Calculated properties

1. InN (space group P63mc) with 2.78% O occupancy of the N sites (8.9×10²⁰ O atoms per cm³), neutral dopants in a periodic supercell, undoped r2SCAN lattice parameters, without SOC: TASK on r2SCAN geometries (remark: not checked against measurements) doped-to-undoped band velocity ratio at the Fermi surface, corrected for supercell band folding 0.99, spectral weight of the unfolded band at the Fermi surface 98 %, O contribution to the band at the Fermi level 1.6 %, Fermi-surface band character from the original atom on the dopant site, before substitution 1.7 %
2. low quartz (SiO2), S-for-O substitution neighboring an O monovacancy, charge -1, spin 1/2, about C1 symmetry, nucleus: S with 2 Si at 2.07 to 2.15 Å, part of the defect, 2.15 Å from the atom with the most spin: r2SCAN on HSE06 geometries (remark: a lower, rearranged state exists; the isotropic part lacks core polarization) isotropic ³³S hyperfine constant -2.94 MHz, b(³³S) [A∥ = a + 2b] 0.91 MHz
3. polar orthorhombic (Pca21) HfO2, (101)-oriented film, +3% biaxial strain: r2SCAN+rVV10 mean polar displacement of the anions from their fluorite sites 0.248 Å
4. reaction Cu(P(CH3)3)(Cp)* → Cu(P(CH3)3)* + (Cp)* on Al-terminated θ-CuAl2(001) precovered with 21.9 Cu per nm², in-plane cell area 1.83 nm²: harmonic transition-state theory on r2SCAN+rVV10//rev-vdW-DF2 (remark: the same calculation in rev-vdW-DF2 missed its lab check on clean surfaces' barriers; an adsorbate's ring lies on the surface, and has nearly left its metal; it may split as it lands; the layer has a lower arrangement that the search missed; the saddle has no imaginary mode on a rigid slab; the layer is metastable; may be too fast, as any rise to the separated fragments isn't counted) base-10 logarithm of the forward reaction rate constant in s⁻¹ at 200 °C 12.3, base-10 logarithm of the forward reaction rate constant in s⁻¹ at 300 °C 12.4, base-10 logarithm of the forward reaction rate constant in s⁻¹ at 400 °C 12.4
5. AlN, Zr-for-Al substitution neighboring a native N interstitial, charge -1, spin 1/2, about C1 symmetry, nucleus: N with 2 Al at 1.78 to 1.89 Å and 1 Zr at 2.04 Å, part of the defect and with the most spin: HSE06 hybrid DFT (remark: this charge is never the stable one) p-orbital spin population in the atom's PAW sphere 0.284 electrons
6. amorphous In-Ga oxide (In:Ga = 2:1), In atom (bonded to 5 O; to 6 O without the defect; 1.80 Å from the defect) at an O vacancy (charge +2; the missing O was bonded to 4 In; nearest metals In at 1.8 Å, In at 2.3 Å, In at 2.5 Å, In at 2.8 Å and Ga at 3.5 Å): HSE06 on r2SCAN geometries (remark: such values missed their lab check, which had only other elements; a learned potential made the glass; includes a lasting rearrangement of the glass) ¹¹⁵In quadrupolar coupling constant C_Q 206 MHz
7. O interstitial near the interfaces of a ZrO2/SiO2/Si(001) gate stack, in amorphous SiO2, 0.9 Å from interface 1 (SiO2 on the top Si(001) surface), bonded to 2 Si for q = +1 and 2 Si for q = -2: HSE06 hybrid DFT (remark: one site in one model; one charge is only metastable; its rebonding leaves an atom further out short of a bond; the defect moves or rebonds away from this site; not converged with the cell's size; its depth differs with its charge; this method missed its lab check; includes rebonding) ΔQ = (Σ m_i ΔR_i²)^½ between charge states -1 and -2 23.0 amu^½ Å
8. splitting of surface-bound CH3CH2OH into surface-bound CH2CH2OH and H on the iridium (111) surface already carrying 1.9 cyclopentadienyl ligands per square nanometer, in-plane cell area 1.61 nm²: RPBE//rev-vdW-DF2 (remark: the layer has a lower arrangement that the search missed; it binds differently on the clean surface; the clean surface's cell may differ in width) transition-state energy relative to that on the clean surface, both referenced to the gas phase 0.47 eV
9. gas-phase dissociation BCl2(dmae) → BCl(dmae) + Cl, dmae: 2-dimethylaminoethoxo: CCSD(T)//ωB97X-D3(BJ) (remark: not checked against measurements) D_0 5.15 eV
10. hydroxylated bixbyite Y2O3(111), with 3.1 bridging OH per nm², Cl atom (bonded to 2 Y of the surface) of reacted MoO2Cl2 (split into ClMoO2 (on O and Y) and Cl (on Y)), coverage 0.52 per nm²: r2SCAN+rVV10 (remark: other products may be lower) shortest adsorbate–surface Cl–Y distance 2.70 Å, longest Cl–Y(surf) bond length 3.00 Å, height relative to the topmost heavy atom of the surface before adsorption 0.8 Å
11. TaSi2 (space group P6222), free-standing 1.07 nm diameter [2-1-10] nanowire, 30 atoms per repeat, as Ta10Si20, 300 K, current along the wire: RPBE on rescaled r2SCAN geometries (remark: not checked against measurements; partly reconstructed from the ideal cut; functionals differ widely on its moments) ballistic Landauer conductance 2.70 G₀, ballistic conductance per unit cross-sectional area 0.226 ×10¹⁵ S/m², ballistic conductance per unit area normalised by its bulk value 0.612, electrical conductivity normalized to the bulk value for the same constant relaxation time 0.264, ratio of majority-spin to total ballistic conductance 53 %
12. bare α-Al2O3(0001), ordered monolayer of the phosphonic acid C6H2F5O3P (R-PO(OH)2 → RPO3H* + H*, R = pentafluorophenyl, H* on a surface anion): optB88-vdW on rev-vdW-DF2 geometries (remark: this kind of calculation missed its lab check; at one density or more, protons moved, so the layer isn't quite the equation's product; at one density or more, includes a rearrangement of the surface) surface coverage that minimizes the energy per molecule (out of 2.04, 2.56 and 3.41) 2.56 molecules/nm²
13. the second intermediate in the aqueous cleavage of the Si-H bond of SiH(GeH3)2-H (a cluster model of SiGe) by OH⁻ with N(CH3)4⁺, 3 further explicit waters, etchant at 1 mol/L, its parts already together, associative path; at this point: with the bond broken and a new group on the center: ωB97M-V/SMD//B3LYP-D4 net atomic charge of the silicon centre from intrinsic atomic orbitals 0.75 e, partial charge on the leaving hydrogen from intrinsic atomic orbital analysis -0.50 e, WBI(Si–O, new bond) 0.79
14. HfSiO4 (space group I41/amd), Al on Si's site next to B on Si's site, charge -1, spin 1/2, about Cs symmetry, nucleus: Hf with 8 O at 2.08 to 2.36 Å, 2.36 Å from the atom with the most spin: DD-PBE0 on HSE06 geometries (remark: the isotropic part lacks core polarization) A_iso(¹⁷⁷Hf) -10.6 MHz, ¹⁷⁷Hf anisotropic hyperfine parameter b (A∥ = a + 2b) -0.52 MHz
15. HfO2 (polar orthorhombic Pca2₁) doped with Sc on 6.25% of the cation sublattice and charge-balanced by vacancies on 1.56% of O sites, epitaxially strained to the (111) plane of the polar phase at +2% biaxial strain, in its own lowest-energy orientation, single Hf30Sc2O63 SQS: r2SCAN meta-GGA (remark: not checked against measurements) shortest pseudocubic lattice parameter 5.068 Å, intermediate pseudocubic lattice parameter 5.107 Å, largest pseudocubic lattice parameter 5.286 Å
16. gas-phase abstraction Ir(EtCp)(CO)2 + OH → Ir(cyclo[C(CHCH3)CHCHCHCH])(CO)2 + H2O: transition-state theory with Eckart tunneling on PW6B95-D3(BJ)//ωB97X-D3(BJ) (remark: not checked against measurements; overstated, as the saddle lies below the reactants) log₁₀[k_∞(100 °C)/(cm³ molec⁻¹ s⁻¹)] -10.4, log₁₀[k_∞(200 °C)/(cm³ molec⁻¹ s⁻¹)] -11.0, log₁₀[k_∞(300 °C)/(cm³ molec⁻¹ s⁻¹)] -11.4, log₁₀[k_∞(400 °C)/(cm³ molec⁻¹ s⁻¹)] -11.6
17. clean Mo(110), one impact of a neutral 25 eV Xe atom, target at 0 K, bombarded at normal incidence, line of incidence 0.87 Å from Mo in the surface plane and 0.84 Å from Mo 2.1 Å beneath it, depth zero at the highest host atom, negative on the vacuum side: r2SCAN molecular dynamics (remark: one trajectory, not a mean) projectile nearest-neighbour distance after 60.9 fs 2.07 Å, projectile nearest-neighbour distance after 104.4 fs 2.50 Å, projectile nearest-neighbour distance after 187.6 fs 3.06 Å, projectile nearest-neighbour distance after 271.6 fs 3.30 Å, projectile nearest-neighbour distance after 349.6 fs 3.98 Å, projectile nearest-neighbour distance after 421.6 fs 4.98 Å
18. rutile TiO2 with 1 Er for Ti and 1 interstitial H in 16 formula units, lowest arrangement found, stress-free, space group P1, the ideal rutile cell's axes a ≤ b: r2SCAN+rVV10 (remark: not checked against measurements; the rutile cell can't hold a distortion that may lower it; the cell is polar, so this may be a frozen ferroelectric's response; undoped rutile TiO2 comes out much too soft; includes local shifts around the defects) ionic contribution to the polarization based on formal charges 6.7 μC/cm2
19. reaction Ni(tmeda)Cl2* → NiCl2* + tmeda* on Al-terminated Ni2Al3(10-11), tmeda: tetramethylethylenediamine: optB88-vdW//rev-vdW-DF2 (remark: the same calculation in rev-vdW-DF2 missed its lab check; it probably has a faster way to split; no saddle, and the path may rise further) energy barrier of the proposed pathway from the adsorbed reactant 0.36 eV, highest energy on the proposed pathway, relative to the vapor-phase reactant -4.67 eV
20. non-crystalline Ga-Zn oxide of metal composition Ga:Zn = 2:1, O atom (neighbours Ga at 1.87 Å (which has 4 O), Ga at 1.94 Å (3 O), Zn at 1.94 Å (3 O); 2.87 Å from the defect) at an O vacancy (charge +1; the missing O was bonded to 2 Ga and 1 Zn; nearest metals Ga at 1.9 Å, Zn at 2.5 Å, Zn at 2.9 Å, Ga at 3.2 Å and Ga at 3.5 Å): HSE06 on r2SCAN geometries (remark: not checked against measurements; a learned potential made the glass; this form is never the stable one in HSE06) Fermi contact coupling A_iso of ¹⁷O -160 MHz, principal ¹⁷O HFCC (smallest in magnitude) -148 MHz, oxygen-17 principal hyperfine parameter A of intermediate magnitude -150 MHz, principal value of A(¹⁷O) with the largest magnitude -182 MHz
21. elementary step RhCl3* → RhCl2* + Cl* on NH-covered Rh(111) with 7.9 preadsorbed NH per nm², in-plane cell area 1.01 nm²: rev-vdW-DF2 (remark: this method missed its lab check on clean surfaces' barriers; the layer rearranges into a higher form than its reference, and a lower one may exist; the clean surface's value is doubtful) transition-state energy relative to that on the clean surface, both referenced to the gas phase 1.10 eV
22. ZnO, Au-for-Zn substitution, N↑ − N↓ equivalent to 1 μB at q = +2 and 0 μB at q = +1: r2SCAN meta-GGA (remark: one charge would lose its carrier to a band; depends on the cell's size; such barriers missed their lab check, and real ones can be far lower) classical barrier for hole capture at charge state +1 (configuration-coordinate diagram) 0.41 eV
23. amorphous In-Ga-Zn-O (In:Ga:Zn = 3:2:1), Zn atom (with a share of the trapped electrons; neighbours O at 1.96, 2.06 and 2.16 Å; nearest metal Ga at 2.33 Å; 1.83 Å from the defect) at an O vacancy holding one H (charge -1; as H on metal; the missing O was bonded to 1 In, 1 Ga and 2 Zn; nearest metals Ga at 1.8 Å, Zn at 1.8 Å, In at 2.4 Å, Zn at 2.4 Å and Ga at 2.6 Å): HSE06 on r2SCAN geometries (remark: such values missed their lab check; a learned potential made the glass; it may ionize in a larger cell; metals trap two of the electrons, and in HSE06 such forms are almost never as stable as charge +1; the sign means little, as η is near 1) C_Q (e²qQ/h) of ⁶⁷Zn -27.9 MHz, asymmetry parameter η of the electric field gradient tensor 0.91
24. Ge(100)-(2×1), with one Br on each dimer atom, etch step (*Ge)GeBr3 + HCl(g) → *GeH + GeBr3Cl(g) (HCl breaking the last Ge-Ge back bond; once the site has reacted with 2 Br2), 1.28 nm² cell: HSE06-D3(BJ)//r2SCAN+rVV10 (remark: r2SCAN+rVV10 missed its lab check on barriers; a barrierless path may exist; a higher saddle may lie on the way; includes the strain of a crowded layer; other bonds change too; the saddle covers only a later part of the step) E_a from the start of the path 0.97 eV, ΔE‡ measured from the separated reactants -0.01 eV